Simulation summary

Crystal & Case & Functional & Remark & Result \\
\hline
Bi solute at the Σ13 (431)/[$\bar{1}$11] symmetrical tilt grain boundary of bcc Mo & one solute atom per 1.01 nm² & r2SCAN & only its sign was checked against measurements & Rice-Wang ΔW$_{sep}$ per solute, most favorable free-surface site on either side of the fracture (< 0 embrittling) -3.33 eV; work of separation with solute minus that without, per area (solute at the most stable site of either fracture surface) -0.53 J/m² \\
tetragonal WSi$_2$(110)/TiN(111) CSL heterointerface (N-terminated TiN) with interstitial B & one solute atom per 0.71 nm², matched at 4:9 surface cells, rotated by 0.2°, TiN strained by 1.2% and 0.4% & PBEsol & the same calculation in r2SCAN missed its lab check; an idealized interface, with no sites tried inside the TiN; the fracture surfaces are metastable & solute-induced change in the work of separation per solute atom in the Rice-Wang model, solute on the TiN side after fracture (negative = embrittling) -2.11 eV \\
manganese on Al sites in the Al$_3$Sc(111) / Ta-terminated WC-type TaN(0001) coincidence interface & one solute atom per 0.87 nm², matched at 1:4 surface cells, rotated by 0°, TaN strained by -1.6% and -1.6% & PBEsol & the same calculation in r2SCAN missed its lab check; an idealized interface, with no sites tried inside the TaN; the conductor would break within itself first & solute-induced change in the work of separation per solute atom in the Rice-Wang model, solute on the Al$_3$Sc side after fracture (negative = embrittling) -0.07 eV \\
Si impurity at the fcc-Cu Σ13(510)[001] STGB & one solute atom per 0.98 nm² & RPBE & only its sign in r2SCAN was checked against measurements & Δ(2γ_int) per solute atom in the Rice-Wang model, solute in the as-cleaved position (negative = embrittling) 0.06 eV \\